First-principles data

[r2SCAN meta-GGA] P at the Ir/TaN coincidence phase boundary, (111) plane of Ir against the N-terminated (0001) plane of WC-type TaN, ground-state solute site, one solute per 1.02 nm² of interface, lattice-matched at 16:13 surface cells with a 13.9° twist, TaN strained by 2.7% and 2.7% (remark: an idealized interface, with no sites tried inside the TaN): minimum P-N distance from the solute = 1.68 Å, minimum P-Ir distance from the solute = 2.23 Å, net Bader charge of the P solute = 1.12 e, Voronoi atomic volume of segregated P = 14.4 Å3